DFT results

| Formula | System | Functional | Remark | Result |
|---|---|---|---|---|
| the aqueous reaction CH3COOH + Ge(OH)3(OGe(OH)3) → Ge(OH)3(OC(O)(CH3)) + Ge(OH)4 | undissociated molecules at 1 mol/L in pure water, no explicit solvent | ωB97M-V/C-PCM//B3LYP-D4 | checked against only a few measurements | reaction Gibbs energy Δ_rG at 25 °C 6.2 kJ/mol |
| formation of Al(OH)2(NH2)(H2O) and AlF(OH)2(H2O) from HF and Al(OH)2(NHAl(OH)2(H2O))(H2O) in aqueous solution | solutes in molecular (undissociated) form, 1 M in pure water, implicit solvation only | PBE0-D3(BJ)/SMD//B3LYP-D4 | checked against only a few measurements; the continuum hydrates HF too weakly | reaction Gibbs energy Δ_rG at 25 °C -82.6 kJ/mol |
| the aqueous reaction H2O + Ge(OH)2(SiH3)2 → Ge(OH)3(SiH3) + SiH4 | undissociated molecules at 1 mol/L in pure water, no explicit solvent | DLPNO-CCSD(T)/CBS//B3LYP-D4 plus ωB97M-V/SMD solvation | checked against only a few measurements | reaction Gibbs energy Δ_rG at 25 °C -37.3 kJ/mol |
| aq. reaction producing SiH3(OH) + SiF(OH)2(CH2CH2CF3) from HF + Si(OH)2(OSiH3)(CH2CH2CF3) | solutes in molecular (undissociated) form, 1 M in pure water, implicit solvation only | LC-ωPBE-D3(BJ)/SMD//B3LYP-D4 | checked against only a few measurements; the continuum hydrates HF too weakly | reaction Gibbs energy Δ_rG at 25 °C -27.0 kJ/mol |
| aq. reaction producing SiH3(OH) + SiHF(OH)2 from HF + SiH(OH)2(OSiH3) | solutes in molecular (undissociated) form, 1 M in pure water, implicit solvation only | LC-ωPBE-D3(BJ)/SMD//B3LYP-D4 | checked against only a few measurements; the continuum hydrates HF too weakly | reaction Gibbs energy Δ_rG at 25 °C -29.1 kJ/mol |
| aqueous-phase reaction between H2O and Ta(O)(OH)2(NHTa(O)(OH)2) producing Ta(O)(OH)2(NH2) and Ta(O)(OH)3 | solutes in molecular (undissociated) form, 1 M in pure water, implicit solvation only | ωB97M-V/SMD//B3LYP-D4 | checked against only a few measurements | reaction Gibbs energy Δ_rG at 25 °C -43.1 kJ/mol; ΔE_rxn (electronic) -33.3 kJ/mol |
| aq. reaction producing Si(OH)(NH2)(OSiH3)2 + SiH3(OH) from NH3 + Si(OH)(OSiH3)3 | solutes in molecular (undissociated) form, 1 M in pure water, implicit solvation only | DLPNO-CCSD(T)/CBS//B3LYP-D4 plus ωB97M-V/SMD solvation | checked against only a few measurements | reaction Gibbs energy Δ_rG at 25 °C 52.3 kJ/mol |
| the aqueous reaction H2O + GeHF(GeH3)2 → H2 + GeF(OH)(GeH3)2 | undissociated molecules at 1 mol/L in pure water, no explicit solvent | r2SCAN-D4/SMD//B3LYP-D4 | checked against only a few measurements | reaction Gibbs energy Δ_rG at 25 °C -24.5 kJ/mol |
| aqueous reaction H13FSi9 (SMILES F[Si]12[SiH2][SiH]3[SiH2][SiH]([SiH2][SiH]1[SiH2]3)[SiH2]2) + H2O2 → H13FOSi9 (SMILES F[Si]12O[SiH2][SiH]3[SiH2][SiH]([SiH2][SiH]1[SiH2]3)[SiH2]2) + H2O | solutes in molecular (undissociated) form, 1 M in pure water, implicit solvation only | ωB97M-V/SMD//B3LYP-D4 | checked against only a few measurements | reaction Gibbs energy Δ_rG at 25 °C -507.9 kJ/mol; ΔE_rxn (electronic) -524.8 kJ/mol |
| aq. reaction producing GeH(OH)(GeH3)(SiH3) + SiH4 from H2O + GeH(GeH3)(SiH3)2 | solutes in molecular (undissociated) form, 1 M in pure water, implicit solvation only | ωB97M-V/C-PCM//B3LYP-D4 | checked against only a few measurements | reaction Gibbs energy Δ_rG at 25 °C 4.3 kJ/mol |
| the aqueous reaction H2O2 + [SiH(OH)(BH3)(SiH3)]⁻ → H2O + [Si(OH)2(BH3)(SiH3)]⁻ | undissociated molecules at 1 mol/L in pure water, no explicit solvent | r2SCAN-D4/SMD//B3LYP-D4 | checked against only a few measurements | reaction Gibbs energy Δ_rG at 25 °C -427.9 kJ/mol |
| the aqueous reaction HF + [SiH2(BH3)(SiH2OH)]⁻ → SiH2F(OH) + [SiH3(BH3)]⁻ | undissociated molecules at 1 mol/L in pure water, no explicit solvent | PBE0-D3(BJ)/SMD//B3LYP-D4 | ωB97M-V favors borates' fluorination far too much, to judge by measurements; the continuum hydrates HF too weakly; continuum solvation is poor at so high a charge | reaction Gibbs energy Δ_rG at 25 °C -125.6 kJ/mol |
| aq. reaction producing CH3COOH + Si(SiH3)3(OSiH3) from CH3C(O)OOH + Si(SiH3)4 | solutes in molecular (undissociated) form, 1 M in pure water, implicit solvation only | LC-ωPBE-D3(BJ)/SMD//B3LYP-D4 | checked against only a few measurements | reaction Gibbs energy Δ_rG at 25 °C -458.2 kJ/mol |
| aq. reaction producing SiH3(OH) + SiF2(OH)2 from HF + SiF(OH)2(OSiH3) | solutes in molecular (undissociated) form, 1 M in pure water, implicit solvation only | r2SCAN-D4/SMD//B3LYP-D4 | checked against only a few measurements; the continuum hydrates HF too weakly | reaction Gibbs energy Δ_rG at 25 °C -28.9 kJ/mol |
| aq. reaction producing SiH3(OH) + SiF2Cl(OH) from HCl + SiF2(OH)(OSiH3) | solutes in molecular (undissociated) form, 1 M in pure water, implicit solvation only | r2SCAN-D4/SMD//B3LYP-D4 | checked against only a few measurements | reaction Gibbs energy Δ_rG at 25 °C 24.2 kJ/mol |
| aq. reaction producing GeH3(OH) + GeCl(OH)2(OGeH3) from HCl + Ge(OH)2(OGeH3)2 | solutes in molecular (undissociated) form, 1 M in pure water, implicit solvation only | LC-ωPBE-D3(BJ)/SMD//B3LYP-D4 | checked against only a few measurements | reaction Gibbs energy Δ_rG at 25 °C -27.5 kJ/mol |
| aq. reaction producing HCl + Ge(OH)2(GeH3)(OGeH3) from HOCl + Ge(OH)2(GeH3)2 | solutes in molecular (undissociated) form, 1 M in pure water, implicit solvation only | ωB97M-V/SMD//B3LYP-D4 | checked against only a few measurements | reaction Gibbs energy Δ_rG at 25 °C -293.3 kJ/mol; ΔE_rxn (electronic) -296.0 kJ/mol |
| the aqueous reaction H2O2 + Ga(OH)2(NH2)(H2O) → Ga(OH)2(ONH2)(H2O) + H2O | undissociated molecules at 1 mol/L in pure water, no explicit solvent | r2SCAN-D4/SMD//B3LYP-D4 | checked against only a few measurements | reaction Gibbs energy Δ_rG at 25 °C -75.6 kJ/mol |
| aq. reaction producing HBr + Si(OOH)(SiH3)3 from H2O2 + SiBr(SiH3)3 | solutes in molecular (undissociated) form, 1 M in pure water, implicit solvation only | DLPNO-CCSD(T)/CBS//B3LYP-D4 plus ωB97M-V/SMD solvation | checked against only a few measurements | reaction Gibbs energy Δ_rG at 25 °C 41.4 kJ/mol |
| aqueous reaction H2O + Si(OH)3(OSi(OH)2(OSi(OH)3)) → Si(OH)4 + Si(OH)3(OSi(OH)3) | solutes in molecular (undissociated) form, 1 M in pure water, implicit solvation only | ωB97M-V/C-PCM//B3LYP-D4 | checked against only a few measurements | reaction Gibbs energy Δ_rG at 25 °C 9.0 kJ/mol |
| reaction in water with reactants Si(CH3)2(NH2)(NHSiH3) and H3PO4 and products Si(CH3)2(NH2)(OP(O)(OH)2) and SiH3(NH2) | solutes in molecular (undissociated) form, 1 M in pure water, implicit solvation only | ωB97M-V/SMD//B3LYP-D4 | checked against only a few measurements | reaction Gibbs energy Δ_rG at 25 °C -75.4 kJ/mol; ΔE_rxn (electronic) -90.4 kJ/mol |
| aqueous-phase reaction between HF and Si(OH)3(OBF(OH)) producing BF2(OH) and Si(OH)4 | solutes in molecular (undissociated) form, 1 M in pure water, implicit solvation only | r2SCAN-D4/SMD//B3LYP-D4 | ωB97M-V favors borates' fluorination far too much, to judge by measurements; the continuum hydrates HF too weakly | reaction Gibbs energy Δ_rG at 25 °C -20.1 kJ/mol |
| aq. reaction producing H2O + Si(OH)2(GeH3)2 from H2O2 + SiH(OH)(GeH3)2 | solutes in molecular (undissociated) form, 1 M in pure water, implicit solvation only | ωB97M-V/C-PCM//B3LYP-D4 | checked against only a few measurements | reaction Gibbs energy Δ_rG at 25 °C -431.2 kJ/mol |
| the aqueous reaction H3PO4 + B(OH)2(OB(OH)2) → P(O)(OH)2(OB(OH)2) + B(OH)3 | undissociated molecules at 1 mol/L in pure water, no explicit solvent | DLPNO-CCSD(T)/CBS//B3LYP-D4 plus ωB97M-V/SMD solvation | checked against only a few measurements | reaction Gibbs energy Δ_rG at 25 °C -1.3 kJ/mol |